4H-SiC (P63mc), W on C's site, 4H polytype, hexagonal (h) C site, charge +2, W relaxed off the site, like an interstitial beside a vacancy, no free-carrier scattering, 1e20 defects/cm³, 300 K, relaxation-time approximation; r2SCAN + T-matrix and Boltzmann transport (remark: this method missed its lab check on dopants that give free carriers; the defect's scattering is probably a little low); phonon frequency at 50% thermal conductivity accumulation 2.1 THz; mean free path below which phonons carry 50% of the heat 540 nm